Computed values

With GGA-PBE, we obtain for MgMn₂NiB₂ (P6₄22) a formation energy of -0.2 eV/atom.
With GGA-PBE, we obtain for a 2D sheet of molybdenum diselenide (MoSe₂) (-1.5% equibiaxial in-plane strain) a work function of 5.0 eV.